{"compound": "Mg₂HfTiP₃N", "space_group": "C2/m", "method": "r2SCAN meta-GGA", "average volume per atom [Å³ per atom]": 16.6}
{"compound": "Na6H2ClF3", "space_group": "Cm", "method": "HSEsol", "average volume per atom [Å³ per atom]": 14.2}
{"compound": "InGeGaTe₃", "space_group": "Fmm2", "method": "r2SCAN meta-GGA", "average volume per atom [Å³ per atom]": 28.2}
{"compound": "TiNbAl₆", "space_group": "P4/mmm", "method": "OFR2", "average volume per atom [Å³ per atom]": 15.4}
{"compound": "NaAuC₂", "space_group": "P4/mmm", "method": "r2SCAN+rVV10", "average volume per atom [Å³ per atom]": 17.5}
{"compound": "CaV₂O₅", "space_group": "Cmcm", "method": "r2SCAN meta-GGA", "average volume per atom [Å³ per atom]": 14.4}
{"compound": "DyCuOSe", "space_group": "P4/nmm", "method": "CHGNet 0.3.0 (machine-learned potential)", "remark": "not the ground state", "average volume per atom [Å³ per atom]": 16.8}
{"compound": "Ba₂AlSnAs", "space_group": "P2₁/m", "method": "DFT (PBEsol)", "average volume per atom [Å³ per atom]": 35.0}
{"compound": "Sr₃PdSn₃Bi₂", "space_group": "P6̄2m", "method": "r2SCAN meta-GGA", "average volume per atom [Å³ per atom]": 30.2}
{"compound": "FePt₂Ni₂", "space_group": "R3m", "method": "EAM (force field)", "average volume per atom [Å³ per atom]": 12.4}
{"compound": "Rb₁₀CuAuO₄Te₂", "space_group": "I4/mmm", "method": "PBEsol+D3(BJ)", "average volume per atom [Å³ per atom]": 31.0}
{"compound": "Y4InSe3", "space_group": "I4/mmm", "method": "r2SCAN meta-GGA", "average volume per atom [Å³ per atom]": 25.6}
{"compound": "SrMgAl₃Si", "space_group": "P3m1", "method": "DFT (PBEsol)", "average volume per atom [Å³ per atom]": 21.0}
{"compound": "La₃NTeSe", "space_group": "P2₁/m", "method": "r2SCAN meta-GGA", "average volume per atom [Å³ per atom]": 30.9}
{"compound": "FrNaTe", "space_group": "P4/nmm", "method": "r2SCAN meta-GGA", "average volume per atom [Å³ per atom]": 41.8}
{"compound": "SnSSe", "space_group": "Pccm", "method": "rVV10", "average volume per atom [Å³ per atom]": 31.1}
{"compound": "ordered Co₃Al₂.₅Ga₁.₅", "space_group": "Pm", "method": "r2SCAN meta-GGA", "average volume per atom [Å³ per atom]": 12.7}
{"compound": "MgBeSi2As2P2", "space_group": "C2", "method": "SCAN", "average volume per atom [Å³ per atom]": 19.8}
{"compound": "Zr2TiSi2", "space_group": "P4/mbm", "method": "PET-OMAD-S (machine-learned potential)", "average volume per atom [Å³ per atom]": 17.2}
{"compound": "Ca₂BiSb₂", "space_group": "C2/m", "method": "DFT (PBEsol)", "average volume per atom [Å³ per atom]": 29.5}
{"compound": "manganese(II) fluorosulfate", "space_group": "P3̄", "method": "r2SCAN+rVV10", "average volume per atom [Å³ per atom]": 13.6}
{"compound": "MgHgPbSiP₄", "space_group": "I4̄", "method": "r2SCAN meta-GGA", "average volume per atom [Å³ per atom]": 23.7}
{"compound": "Sc2Co3RhSn2", "space_group": "Fmmm", "method": "HSE06 hybrid DFT", "average volume per atom [Å³ per atom]": 15.9}
{"compound": "Fe₁₃Sn₂Ge", "space_group": "P4/mmm", "method": "r2SCAN meta-GGA", "average volume per atom [Å³ per atom]": 12.9}
{"compound": "HfZrS₂Te₂", "space_group": "P2/m", "method": "r2SCAN+rVV10", "average volume per atom [Å³ per atom]": 27.0}
{"compound": "Li₂CuPS₄", "space_group": "Aem2", "method": "PET-OMat-S+D3(BJ) (machine-learned potential)", "average volume per atom [Å³ per atom]": 17.8}
{"compound": "Sr₃Mg₂As₄", "space_group": "C2/m", "method": "PET-OMat-S (machine-learned potential)", "average volume per atom [Å³ per atom]": 27.0}
{"compound": "CoNiAl₂", "space_group": "P4/mmm", "method": "DFT (PBEsol)", "average volume per atom [Å³ per atom]": 11.5}
{"compound": "Ga2SeS", "space_group": "Cm", "method": "HSE06+D3(BJ)", "average volume per atom [Å³ per atom]": 22.2}
{"compound": "Mo₂CoNi₂Si₄", "space_group": "Imm2", "method": "HSE06 hybrid DFT", "average volume per atom [Å³ per atom]": 13.7}
{"compound": "Mg4ZnS3Se2", "space_group": "Cm", "method": "PET-OMAD-S (machine-learned potential)", "average volume per atom [Å³ per atom]": 23.2}
{"compound": "KRhTe₂", "space_group": "R3m", "method": "r2SCAN meta-GGA", "average volume per atom [Å³ per atom]": 28.3}